formula & space group & system & functional & remark & result \\
\hline
Y$_{2}$CoPdC & No. 123 & -1% (001) biaxial strain & GGA-PBEsol & - & density of states within about 0.2 eV of the Fermi energy 0.483 states/eV per atom; strain energy per atom 3.183 meV atom⁻¹; mean in-plane stress (negative in compression) -2.901 GPa \\
BaSrSi$_{4}$ & No. 10 & - & MS-PBEl & - & density of states within about 0.2 eV of the Fermi energy 0.184 states/eV per atom \\
In$_{5}$Sn$_{2}$ & No. 12 & - & r²SCAN & doubtful & density of states within about 0.2 eV of the Fermi energy 0.436 states/eV per atom \\
Sc$_{5}$Bi$_{4}$Te & No. 139 & - & BEEF-vdW & - & density of states within about 0.2 eV of the Fermi energy 0.352 states/eV per atom \\